Task: estimate the HSE06 result for monoclinic neodymium tantalum oxide NdTa<sub>3</sub>O<sub>9</sub> (P2<sub>1</sub>/m) (remark: 4f levels left out).
Answer: computed least direct gap 4.99 eV